crystal & space group & system & theory & lowest optical phonon at the zone centre (negative if imaginary) [cm⁻¹] \\
\hline
ordered Sn$_{0.3}$Ge$_{0.4}$Si$_{0.3}$ & R3m, rhombohedral & - & GFN1-xTB (tight binding) & 20.60 \\
Si2GeSn & P-4m2 & -2% uniaxial strain along [001] & DFT-PBEsol & 68.18 \\
V$_{2}$TaNbO$_{8}$ & C222, orthorhombic & - & SevenNet-0 (machine-learned potential) & 65.51 \\
LuMnNi$_{4}$In$_{2}$ & R-3m, rhombohedral & - & PET-OMat-S (machine-learned potential) & 71.97 \\
InTe & P63/mmc & -3.6% biaxial strain in the (0001) plane, other dimensions held & PBEsol+D3(BJ) & 23.11 \\
YAs$_{3}$O$_{8}$ & Cm, monoclinic & - & MACE-MPA-0 (machine-learned potential) & 58.46 \\
In$_{2}$AlPAs$_{2}$ & I-4m2, tetragonal & - & DFT-PBE & 57.95 \\
NaSn3 & Pm-3m & - & MACE-MPA-0 (machine-learned potential) & 46.76 \\